Calculated properties

| Crystal | System | Method | Remark | one-third of the trace of the ¹⁷O hyperfine tensor [MHz] | ¹⁷O HFC tensor principal value of least magnitude [MHz] | ¹⁷O hyperfine tensor eigenvalue of second-largest magnitude [MHz] | Principal ¹⁷O hyperfine coupling constant of largest magnitude [MHz] |
|---|---|---|---|---|---|---|---|
| amorphous oxide with a metal composition of In:Ga:Zn = 1:2:1 | O atom (neighbours Ga at 1.81 Å (which has 4 O), Zn at 1.90 Å (3 O), In at 2.04 Å (5 O); 3.02 Å from the defect) at an O vacancy (charge +1; the missing O was bonded to 1 Ga and 3 Zn; nearest metals Zn at 1.8 Å, Zn at 1.8 Å, Zn at 2.1 Å, Ga at 2.7 Å and In at 3.5 Å) | HSE06 on r2SCAN geometries | not checked against measurements; a learned potential made the glass; it may ionize in a larger cell; this form is never the stable one in HSE06 | -68.8 | -63.0 | -63.3 | -80.3 |
| InGaZnO4 quenched into the amorphous state at 270 K ps⁻¹ | O atom (neighbours Ga at 1.84 Å (which has 4 O), Zn at 1.94 Å (4 O), In at 2.06 Å (3 O); 2.83 Å from the defect) at an O vacancy holding one H (charge 0; as H on metal; the missing O was bonded to 2 In and 2 Zn; nearest metals Zn at 1.9 Å, In at 2.0 Å, In at 2.5 Å, Zn at 2.8 Å and In at 3.5 Å) | DFT-r2SCAN | not checked against measurements; a learned potential made the glass; this form is never the stable one in HSE06 | -50.7 | -36.4 | -37.3 | -78.4 |